First-principles data

- a single Cu adatom at an A step (with a square microfacet), with Sb in every second site of its edge, of Cu(111): transition-state theory on PBEsol with r2SCAN+rVV10's prefactor (remark: the same calculation in r2SCAN+rVV10 missed its lab check on barriers; the adatom is metastable, as it's lower once it enters or rearranges the surface; the added element's arrangement is assumed; only a scale, as the barrier is under 3 kT) rate per path of hopping on the terrace (100 °C) 1.2e+11 s⁻¹, rate per path of hopping on the terrace (250 °C) 2.8e+11 s⁻¹, rate per path of hopping on the terrace (400 °C) 4.3e+11 s⁻¹
- a single Rh adatom at an A step (with a square microfacet), with Al in every second site of its edge, of Rh(111): transition-state theory on PBEsol (remark: the same calculation in r2SCAN+rVV10 missed its lab check on barriers; the added element's arrangement is assumed) rate per path of hopping on the terrace (25 °C) 5.7e+09 s⁻¹, rate per path of hopping on the terrace (100 °C) 1.9e+10 s⁻¹, rate per path of hopping on the terrace (250 °C) 7.1e+10 s⁻¹
- a single Mo adatom at an A step (with a square microfacet) of Co(0001): transition-state theory on r2SCAN+rVV10 with RPBE's prefactor (remark: this method missed its lab check on barriers; functionals disagree on its spin) rate per path of hopping on the terrace (25 °C) 1.8e+08 s⁻¹, rate per path of hopping on the terrace (100 °C) 1.3e+09 s⁻¹, rate per path of hopping on the terrace (250 °C) 1.2e+10 s⁻¹, rate per path of hopping on the terrace (400 °C) 4.2e+10 s⁻¹
- Ni monomer at an A step (square microfacet) on Ru(0001): transition-state theory on PBEsol (remark: the same calculation in r2SCAN+rVV10 missed its lab check on barriers) rate per path of hopping on the terrace (25 °C) 1.6e+07 s⁻¹, rate per path of hopping on the terrace (100 °C) 1.9e+08 s⁻¹, rate per path of hopping on the terrace (250 °C) 3.2e+09 s⁻¹, rate per path of hopping on the terrace (400 °C) 1.5e+10 s⁻¹